Calculated properties

reaction Mo(CH2CHCH2)4(g) + NH3(g) → Mo(s) + 11/3 CH3CHCH2(g) + HCN(g); r²SCAN+rVV10//rev-vdW-DF2 (remark: this method missed its lab check, putting depositions too far uphill); ΔE_elec of reaction: 0.36 eV; ΔrG at 200 °C, pi = 1 bar for every gas: -2.53 eV; ΔrG at 300 °C, pi = 1 bar for every gas: -3.08 eV; ΔrG at 400 °C, pi = 1 bar for every gas: -3.63 eV
the reaction RuF5(g) + 5/2 SiH(CH3)3(g) → Ru(s) + 5/2 SiF(CH3)3(g) + 5/2 HF(g); RPBE//rev-vdW-DF2 (remark: this method missed its lab check, putting depositions too far uphill); ΔE_elec of reaction: -7.27 eV; ΔrG at 200 °C, pi = 1 bar for every gas: -7.93 eV; ΔrG at 300 °C, pi = 1 bar for every gas: -8.09 eV; ΔrG at 400 °C, pi = 1 bar for every gas: -8.26 eV